Simulation summary

Calculations on HfZr2SiO8 (space group P-42m) (on the lattice of HfZr2TiO8) with HSE06 hybrid DFT yield a calculated band gap of 5.4 eV.

Calculations on Fe2CrCSn (space group P4/mmm) (+3% uniaxial strain along [001], other dimensions held) with r2SCAN meta-GGA yield a mean distance to the nearest neighbour of 2.142 Å, a shortest distance from Fe to its first shell of neighbours of 1.953 Å and a longest distance from Fe to its first shell of neighbours of 1.953 Å.

With MACE-MPA-0 (machine-learned potential), we obtain for BiMgO3 (space group R-3) (+2% biaxial strain in the (10-10) plane) a lowest optical phonon at the zone centre (negative if imaginary) of 87.61 cm⁻¹.

With PET-OMat-S (machine-learned potential), we obtain for Zn3Ru2CuTi6 (space group Cmmm) a formation energy of -0.3 eV/atom.